Computed values

With r²SCAN, we obtain for the 193Ir Mössbauer spectrum of Sc<sub>6</sub>IrAg<sub>5</sub> (space group Cmmm) an Ir isomer shift relative to Ir metal of 2.04 mm/s.

Calculations on Ca<sub>2</sub>NiIn<sub>2</sub> (space group C2/m) with r²SCAN yield a real relative permittivity (n² − k²) at 633 nm of -8.6 and an Im(ε) at 633 nm of 16.

With r²SCAN, we obtain for Y4AgSe3 (space group Cmmm) (remark: metallic, and in good metals electrons carry most of the heat) a ratio of bulk to shear moduli (K/G) of 2.24, a P-wave velocity V<sub>P</sub> of 4.45 km s⁻¹, a shear sound velocity of 2.36 km s⁻¹, an average sound velocity of 2.63 km s⁻¹, a Debye temperature (Θ<sub>D</sub>) of 270 K and an amorphous limit of the lattice thermal conductivity of 0.60 W/(m K).

With r²SCAN, we obtain for AgGaGeS<sub>4</sub> (space group I-4) a m<sub>e</sub>* (∥ ab) of 0.31 m0 and an electron effective mass along [001] of 0.41 m0.

With r2SCAN+rVV10, we obtain for Zr<sub>3</sub>PTe<sub>3</sub> (space group P2<sub>1</sub>/m) a phosphorus electric field gradient (V<sub>zz</sub>) of -0.24 ×10²¹ V/m² and a η<sub>Q</sub>(P) of 0.74.

With r2SCAN+rVV10 shifted to the HSE06 gap, we obtain for Rb<sub>2</sub>ZnBiH (space group P2<sub>1</sub>/m) a n(589 nm) for E ⊥ bc of 2.81, an index of refraction along c at a wavelength of 589 nm of 2.92 and a n (E ∥ b, λ = 589 nm) of 4.16.

With r²SCAN, we obtain for Sc<sub>6</sub>SnSb<sub>2</sub>Se<sub>3</sub> (space group C2/m) an interband ε<sub>2</sub> averaged over 800–2500 nm of 9.5.

Calculations on TbDy2YN4 (space group P2/m) with r²SCAN yield a mean atomic volume of 15 Å³ per atom.

Calculations on Ta3SCl7 (space group Cm) with HSE yield a calculated smallest direct gap of 1.73 eV, a calculated electronic band gap E<sub>g</sub> with SOC included of 1.72 eV and a calculated minimum direct band gap with spin-orbit coupling of 1.74 eV.

Calculations on MgPt<sub>2</sub>In (space group P4/mmm) with r²SCAN yield a heat of formation of -0.7 eV per atom.

Calculations on MgV<sub>2</sub>Ru<sub>3</sub> (space group P4/mmm) with r²SCAN yield an interband imaginary permittivity ε″ at 0.5 eV of 25, an interband imaginary permittivity ε″ at 0.75 eV of 38, an interband imaginary permittivity ε″ at 1 eV of 44, an interband imaginary permittivity ε″ at 1.25 eV of 39, an interband imaginary permittivity ε″ at 1.5 eV of 37 and an interband imaginary permittivity ε″ at 2 eV of 52.

Calculations on Cu3MgCo4O12 (space group Im-3) with r2SCAN+U yield a heat of formation of -1.1 eV per atom.

Calculations on Sc3ZrSn2 (space group P-4m2) with r²SCAN yield a zirconium electric field gradient (V<sub>zz</sub>) of -3.72 ×10²¹ V/m², a η<sub>Q</sub>(Zr) of 0.09, a Zr NQCC (absolute value) of 15.8 MHz, a highest nuclear quadrupole resonance frequency of zirconium of 4.74 MHz, a tin electric field gradient (V<sub>zz</sub>) of -1.86 ×10²¹ V/m² and a η<sub>Q</sub>(Sn) of 0.47.

With r2SCAN+rVV10, we obtain for La<sub>8</sub>IrAs<sub>3</sub>Te<sub>4</sub> (space group R-3m) a worst-axis resistivity scaling figure of merit ρ<sub>0</sub> × λ of 52.1 ×10⁻¹⁶ Ω m² and a spin polarization of the current of -30 %.

Calculations on V6MoAl (space group Pm-3) with r²SCAN yield a V 3d contribution to N(E<sub>F</sub>) in states per eV per V atom of 1.02, a Mo 4d contribution to N(E<sub>F</sub>) in states per eV per Mo atom of 0.43 and an Al 3p contribution to N(E<sub>F</sub>) in states per eV per Al atom of 0.10.

With r2SCAN+U, we obtain for MgCdCr4O8 (space group F-43m) an average net Bader charge per Mg atom of 1.75 e, an average net Bader charge per Cd atom of 1.29 e, an average net Bader charge per Cr atom of 1.85 e and an average net Bader charge per O atom of -1.31 e.

With r²SCAN, we obtain for Ca<sub>2</sub>AuSn (space group Fm-3m) a CIELAB lightness L* of 79, a colour parameter a* of 3, a CIE b* of -1 and a CIELAB chroma C* of 3.

With r2SCAN+rVV10, we obtain for InSb<sub>2</sub>S<sub>4</sub>I (space group C2/m) an E<sub>hull</sub> of 35 meV/atom, a crystal binding energy relative to isolated atoms of 3.21 eV per atom, a volumetric mass density of 5.00 g/cm^3 and a spin-orbit-corrected formation energy per atom of -0.447 eV per atom.

With r2SCAN + SOC, we obtain for Mn2Ga2Si (space group P-3m1) a magnetocrystalline anisotropy energy per unit volume of 1.09 MJ/m³, an E<sub>MCA</sub> of 0.24 meV per magnetic atom, an anisotropy field B<sub>a</sub> of 3.6 T, a magnetic hardness parameter √(K/(μ₀M_s²)) of 1.53, an upper bound on (BH)_max of 115 kJ/m³ and a net spin magnetization of 0.76 T.

With HSE, we obtain for C6H6BIO2 (space group P-1) a calculated smallest direct gap of 4.27 eV, a calculated electronic band gap E<sub>g</sub> with SOC included of 4.22 eV and a calculated minimum direct band gap with spin-orbit coupling of 4.22 eV.

In the lab, AgI (P63mc) shows a band gap of 2.8 eV (wurtzite, 300 K). Calculations on beta-AgI (space group P63mc) with r2SCAN + SOC yield a r²SCAN energy gap with spin-orbit interaction of 1.64 eV.

With r2SCAN+rVV10, we obtain for BaSr2SnN (space group P4/mmm) a CIELAB lightness L* of 59, a colour parameter a* of -1, a CIE b* of -7 and a CIELAB chroma C* of 7.

Calculations on Mg3Pd12In (space group P4/mmm) with r²SCAN yield a second-order elastic constant C<sub>11</sub> of 176 GPa, a second-order elastic constant C<sub>12</sub> of 133 GPa, a second-order elastic constant C<sub>13</sub> of 134 GPa, a second-order elastic constant C<sub>33</sub> of 175 GPa, a second-order elastic constant C<sub>44</sub> of 66.1 GPa and a second-order elastic constant C<sub>66</sub> of 66.7 GPa.

Calculations on Sr<sub>2</sub>Pd<sub>5</sub>In<sub>3</sub> (space group Ibam) with r²SCAN yield a Sr 4d contribution to N(E<sub>F</sub>) in states per eV per Sr atom of 0.31, a Pd 4d contribution to N(E<sub>F</sub>) in states per eV per Pd atom of 0.26, an In 5s contribution to N(E<sub>F</sub>) in states per eV per In atom of 0.078 and an In 5p contribution to N(E<sub>F</sub>) in states per eV per In atom of 0.58.